DFT results

Within PBEsol, orthorhombic LaNi2Ge in No. 63 (under biaxial strain of -1.6% in the (001) plane) is found to have an atomic volume of 17.2 Å3/atom.
Within PET-OMAD-S (machine-learned potential), rhombohedral Ba2BiI in No. 166 is found to have an elastic constant C44 of 13.74 GPa, a ν (Hill average) of 0.261, an aggregate compressional wave velocity VP of 2.450 km/s, a transverse acoustic velocity vT in polycrystalline form of 1.395 km/s and a θD from elastic constants of 129.7 K.